Simulation summary

Within SCAN, WTi3Si8 [C222, #21] is found to have a density of states N(E) averaged over approximately EF ± 0.4 eV of 0.325 states/eV per atom.

Within HSE06, Ta substituting for Ti in HfTiGe4 [C2/m] (1 in 6) is found to have a density of states N(E) averaged over approximately EF ± 0.4 eV of 0.374 states/eV per atom.

Within LDA, SnGe [P63/mmc, #194] is found to have a density of states N(E) averaged over approximately EF ± 0.4 eV of 0.089 states/eV per atom.

A neutral vacant gallium site in GaCuLa [P31m, #157] (simulation box of 27 atoms) was studied in N12, where its density of states N(E) averaged over approximately EF ± 0.4 eV equals 0.723 states/eV per atom.